Calculated properties

Compound, Space group, Method, Remark, Mixing energy relative to MoB2 and WB2 in the P6/mmm structure [meV per atom]
MoW2B6, R-3m, GGA-PBEsol, doubtful: the cell and its end members may not have kept one structure, -7.497